Li2Al2TiSi3O12 (P21) by HSE06 -> calculated band gap 5.7 eV
RuP (ruthenium monophosphide) (P-1) by r2SCAN -> calculated band gap 0.0 eV